First-principles data

Within r2SCAN, TiTa3N6 [Cmm2, orthorhombic] is found to have a calculated density of 11.13 g cm⁻³, an E_hull (compound itself excluded from the hull) of 149 meV atom⁻¹, a cohesive energy of 6.99 eV atom⁻¹ and a total density of states (TDOS) at EF of 0.16 per eV per atom.

Mn2O(PO4) [C2/c] was studied in r2SCAN+U, where its calculated density equals 4.04 g cm⁻³ and its E_hull (compound itself excluded from the hull) equals 27 meV atom⁻¹.

Within r2SCAN+rVV10, Bi2VTe5 [R-3m] is found to have a calculated density of 7.26 g cm⁻³, an E_hull (compound itself excluded from the hull) of 105 meV atom⁻¹, a cohesive energy of 3.09 eV atom⁻¹ and a total density of states (TDOS) at EF of 0.29 per eV per atom.

V3In [Pm-3n, cubic] was studied in r2SCAN, where its calculated density equals 6.93 g cm⁻³, its cohesive energy equals 4.09 eV atom⁻¹ and its total density of states (TDOS) at EF equals 0.495 per eV per atom.

Co6PdPt [P-6m2, hexagonal] was studied in r2SCAN, where its calculated density equals 11.39 g cm⁻³, its E_hull (compound itself excluded from the hull) equals 8 meV atom⁻¹, its cohesive energy equals 4.82 eV atom⁻¹ and its total density of states (TDOS) at EF equals 0.44 per eV per atom.

In experiments on MnTh2N3 (Immm), the density is 10.796 g/cm³ (U2CrN3 type, X-ray density, X-ray diffraction). Within r2SCAN, MnTh2N3 [Immm, orthorhombic] is found to have a calculated density of 10.76 g cm⁻³, a cohesive energy of 6.48 eV atom⁻¹ and a total density of states (TDOS) at EF of 0.25 per eV per atom.

Within r2SCAN+U, BaNiInO4 [P3, trigonal] is found to have a calculated density of 6.86 g cm⁻³, an E_hull (compound itself excluded from the hull) of 90 meV atom⁻¹ and a total density of states (TDOS) at EF of 0.12 per eV per atom.

Within r2SCAN, Sr3ScInSb4 [Pmn21, orthorhombic] is found to have a calculated density of 4.80 g cm⁻³, an E_hull (compound itself excluded from the hull) of 45 meV atom⁻¹ and a cohesive energy of 3.48 eV atom⁻¹.

Within r2SCAN+rVV10, Ag12Au3Te6SBr [R3, rhombohedral] is found to have a calculated density of 8.58 g cm⁻³ and a cohesive energy of 3.08 eV atom⁻¹.

ZnSnS [I41md, tetragonal] was studied in r2SCAN+rVV10, where its calculated density equals 4.76 g cm⁻³, its E_hull (compound itself excluded from the hull) equals 481 meV atom⁻¹, its cohesive energy equals 2.91 eV atom⁻¹ and its total density of states (TDOS) at EF equals 0.32 per eV per atom.

MnSnO4 [P21/c, monoclinic] was studied in r2SCAN+U, where its calculated density equals 6.17 g cm⁻³ and its E_hull (compound itself excluded from the hull) equals 42 meV atom⁻¹.

Within r2SCAN, MnCo7Ga3Al3 [R3, rhombohedral] is found to have a calculated density of 7.74 g cm⁻³, an E_hull (compound itself excluded from the hull) of 23 meV atom⁻¹, a cohesive energy of 4.30 eV atom⁻¹ and a total density of states (TDOS) at EF of 0.29 per eV per atom.

Within r2SCAN, Rb10MoAs14O2S2I2 [P1, triclinic] is found to have a calculated density of 3.36 g cm⁻³, an E_hull (compound itself excluded from the hull) of 31 meV atom⁻¹ and a cohesive energy of 3.06 eV atom⁻¹.

Ca13Zr6O18 [R-3, rhombohedral] was studied in r2SCAN, where its calculated density equals 4.52 g cm⁻³ and its cohesive energy equals 6.00 eV atom⁻¹.

Within r2SCAN+rVV10, NbCuSiSb [P4/nmm] is found to have a calculated density of 7.52 g cm⁻³, an E_hull (compound itself excluded from the hull) of 192 meV atom⁻¹, a cohesive energy of 4.84 eV atom⁻¹ and a total density of states (TDOS) at EF of 0.34 per eV per atom.

Within r2SCAN+rVV10, Au7Mo2Te4 [P-3, trigonal] (NM calculation) is found to have a calculated density of 12.37 g cm⁻³, a cohesive energy of 3.80 eV atom⁻¹ and a total density of states (TDOS) at EF of 0.361 per eV per atom.

Within r2SCAN, NiMnO3 [C2/m] is found to have a calculated density of 5.68 g cm⁻³, an E_hull (compound itself excluded from the hull) of 120 meV atom⁻¹, a cohesive energy of 4.91 eV atom⁻¹ and a total density of states (TDOS) at EF of 0.02 per eV per atom.

Cr3Nb2WO12 [I41md] was studied in r2SCAN+U, where its calculated density equals 6.11 g cm⁻³ and its E_hull (compound itself excluded from the hull) equals 11 meV atom⁻¹.

MoSe3 [P-1] was studied in r2SCAN+rVV10, where its calculated density equals 6.55 g cm⁻³, its E_hull (compound itself excluded from the hull) equals 230 meV atom⁻¹ and its cohesive energy equals 3.86 eV atom⁻¹.

Within r2SCAN, AlHfBO5 [P21/c] is found to have a calculated density of 5.93 g cm⁻³, an E_hull (compound itself excluded from the hull) of 72 meV atom⁻¹ and a cohesive energy of 7.00 eV atom⁻¹.

Within r2SCAN, Sr3BiO5 [P21/c, monoclinic] is found to have a calculated density of 6.06 g cm⁻³, an E_hull (compound itself excluded from the hull) of 9 meV atom⁻¹ and a cohesive energy of 4.87 eV atom⁻¹.

Within r2SCAN, Sc4MnNi [F-43m] is found to have a calculated density of 4.01 g cm⁻³, a cohesive energy of 4.19 eV atom⁻¹ and a total density of states (TDOS) at EF of 1.272 per eV per atom.

Sc2Te2S [P-1, triclinic] was studied in r2SCAN+rVV10, where its calculated density equals 4.72 g cm⁻³, its E_hull (compound itself excluded from the hull) equals 17 meV atom⁻¹ and its cohesive energy equals 4.98 eV atom⁻¹.

Within r2SCAN, LaCu2Au4 [P21/c, monoclinic] is found to have a calculated density of 13.57 g cm⁻³, an E_hull (compound itself excluded from the hull) of 37 meV atom⁻¹, a cohesive energy of 4.07 eV atom⁻¹ and a total density of states (TDOS) at EF of 0.38 per eV per atom.

Within r2SCAN, Co7Ge2 [C2/m, monoclinic] is found to have a calculated density of 9.00 g cm⁻³, an E_hull (compound itself excluded from the hull) of 80 meV atom⁻¹, a cohesive energy of 4.50 eV atom⁻¹ and a total density of states (TDOS) at EF of 0.72 per eV per atom.

TaNb2Se5 [Cc, monoclinic] was studied in r2SCAN+rVV10, where its calculated density equals 7.70 g cm⁻³, its E_hull (compound itself excluded from the hull) equals 14 meV atom⁻¹, its cohesive energy equals 5.42 eV atom⁻¹ and its total density of states (TDOS) at EF equals 0.07 per eV per atom.

ZrSnGe2 [C2/m, monoclinic] was studied in r2SCAN, where its calculated density equals 7.08 g cm⁻³, its E_hull (compound itself excluded from the hull) equals 66 meV atom⁻¹, its cohesive energy equals 4.58 eV atom⁻¹ and its total density of states (TDOS) at EF equals 0.29 per eV per atom.

Within r2SCAN+rVV10, Ag9Cu3Au4Te6S2 [R3, rhombohedral] (NM calculation) is found to have a calculated density of 9.00 g cm⁻³ and a cohesive energy of 3.27 eV atom⁻¹.

WCuSi2 [P21, monoclinic] was studied in r2SCAN, where its calculated density equals 9.35 g cm⁻³, its E_hull (compound itself excluded from the hull) equals 249 meV atom⁻¹, its cohesive energy equals 5.28 eV atom⁻¹ and its total density of states (TDOS) at EF equals 0.41 per eV per atom.

In experiments on TiNi (austenite, Pm-3m), the density is 6.45 g/cm³. Within PBEsol, TiNi [P31m, trigonal] is found to have a calculated density of 6.77 g cm⁻³, an E_hull (compound itself excluded from the hull) of 30 meV atom⁻¹ and a total density of states (TDOS) at EF of 1.06 per eV per atom.

Within r2SCAN, Sc4BN5 [Cmc21, orthorhombic] is found to have a calculated density of 3.85 g cm⁻³, an E_hull (compound itself excluded from the hull) of 167 meV atom⁻¹ and a cohesive energy of 6.48 eV atom⁻¹.

Within r2SCAN, Li4Nb4WMo4B27 [P31m, trigonal] is found to have a calculated density of 6.01 g cm⁻³, a cohesive energy of 6.30 eV atom⁻¹ and a total density of states (TDOS) at EF of 0.08 per eV per atom.